| Compound | System | Functional | Remark | Result |
|---|---|---|---|---|
| surface step Al(CH3)2Cl* + TaF5* → Al(CH3)2ClF* + TaF4* on the aluminum-terminated (110) face of Al3Ta | - | RPBE//rev-vdW-DF2 | further bonds break past the saddle | barrier height from the separately adsorbed reactants 0.35 eV |
| antipolar orthorhombic (Pbca) Hf0.5Zr0.5O2 with Sc on 3.12% of the cation sites and Ta on 3.12% of the cation sites | stress-free, one quasi-random Hf15Zr15ScTaO64 cell | DFT-LDA | not checked against measurements | shortest pseudocubic lattice parameter 4.961 Å; intermediate pseudo-cubic cell parameter 5.011 Å; pseudocubic long-axis length 5.187 Å |